Task: estimate the MACE-MPA-0 (machine-learned potential) result for a (101)-oriented tetragonal La4Ba2Sb3O2 surface in #139 (9.7 Å film).
Answer: surface energy σ 0.57 J m-2

Task: estimate the DFT (r2SCAN) result for a neutral Rh self-interstitial (Rh_i) in rhombohedral Ga4CoRh2La in #166 (32-atom cell).
Answer: maximum host-atom displacement Δr_max 0.360 Å